transition-state theory on HSE06-D3(BJ)//r2SCAN+rVV10 gives the reaction O-H* + Hf(MeCp)2Me2 → O-Hf(MeCp)Me2* + MeCpH (Hf(MeCp)2Me2 = dimethylbis(methylcyclopentadienyl)hafnium) on methylated a-SiO2 (SiOCH model) with 2.8 Si-CH3 and 1.4 OH per nm² (at a gas pressure of 10 Pa, in a 1.45 nm² simulation cell) (remark: r2SCAN+rVV10 missed its lab check on sticking probabilities; one patch of a glass that a learned potential made; the slab may have a lower form; with estimated vibrations) a log10 of the rate constant of the reaction from the adsorbed state in s⁻¹ (250 °C) of -1.4.